Computed values

According to ωB97M-V//ωB97X-D3(BJ), the dipolar dissociation (DD) channel e⁻ + NiO(OH) → O⁻ + [Ni(OH)]⁺ + e⁻ (gas phase) (remark: not checked against measurements) has a minimum energy thermochemically required for the reaction at 0 K of 10.57 eV.
According to ωB97M-V//ωB97X-D3(BJ), the dipolar dissociation (DD) channel e⁻ + IrO₂Br → O⁻ + [IrOBr]⁺ + e⁻ (gas phase) (remark: not checked against measurements; unsure, as CCSD(T) disagrees) has a minimum energy thermochemically required for the reaction at 0 K of 13.06 eV.
According to CCSD(T)//ωB97X-D3(BJ), the gas-phase ion-pair formation e⁻ + TeCl(OEt) → TeCl⁻ + OEt⁺ (rearranged) + e⁻ (remark: not checked against measurements) has a minimum energy thermochemically required for the reaction at 0 K of 6.31 eV.
At the r²SCAN-D4//ωB97X-D3(BJ) level, the gas-phase dissociative electron attachment e⁻ + PdCp(NH2) → PdCp + NH2⁻ (remark: not checked against measurements; a structure keeps a stray imaginary mode) shows a minimum energy thermochemically required for the reaction at 0 K of 1.95 eV.
According to B2GP-PLYP-D3(BJ)//ωB97X-D3(BJ), the gas-phase dissociative ionization e⁻ + Rh(hfac)(cod) → Rh(cod) + hfac⁺ (rearranged) + 2 e⁻ (cod: 1,5-cyclooctadiene, hfac: hexafluoroacetylacetonato) (remark: not checked against measurements) has a minimum energy thermochemically required for the reaction at 0 K of 14.94 eV.
At the PBE0-D3(BJ)//ωB97X-D3(BJ) level, the reaction ZrCl(NH₂)(g) + e⁻ → ZrCl(g) + NH₂⁺(g) + 2e⁻ (remark: not checked against measurements; a ground state's spin is unsure) shows a minimum energy thermochemically required for the reaction at 0 K of 15.44 eV.
At the B2GP-PLYP-D3(BJ)//ωB97X-D3(BJ) level, the gas-phase dissociative electron attachment e⁻ + AsH(NHMe)2 → AsH(NHMe)⁻ + NHMe (remark: not checked against measurements) shows a minimum energy thermochemically required for the reaction at 0 K of 1.79 eV.
According to r²SCAN-D4//ωB97X-D3(BJ), the dipolar dissociation (DD) channel e⁻ + CHFCl₂ → H⁻ + [CFCl₂]⁺ + e⁻ (gas phase) (remark: not checked against measurements) has a minimum energy thermochemically required for the reaction at 0 K of 11.41 eV.
According to r²SCAN-D4//ωB97X-D3(BJ), the gas-phase dissociative electron attachment e⁻ + InH2(NEtMe) → InH2 + NEtMe⁻ (remark: not checked against measurements) has a minimum energy thermochemically required for the reaction at 0 K of 1.93 eV.
According to ωB97M-V//ωB97X-D3(BJ), the gas-phase dissociative ionization e⁻ + Mg(NH2)(NEtMe) → Mg(NEtMe) + NH2⁺ + 2 e⁻ (remark: not checked against measurements) has a minimum energy thermochemically required for the reaction at 0 K of 14.80 eV.
According to PBE0-D3(BJ)//ωB97X-D3(BJ), the gas-phase ion-pair formation e⁻ + SiHEt3 → SiHEt2⁺ + C2H5⁻ + e⁻ (remark: not checked against measurements) has a minimum energy thermochemically required for the reaction at 0 K of 10.44 eV.
According to PBE0-D3(BJ)//ωB97X-D3(BJ), the process e⁻ + ZrCl₄(PH₃) → ZrCl₄⁻ + PH₃ (DEA, gas phase) (remark: not checked against measurements) has a minimum energy thermochemically required for the reaction at 0 K of -1.13 eV.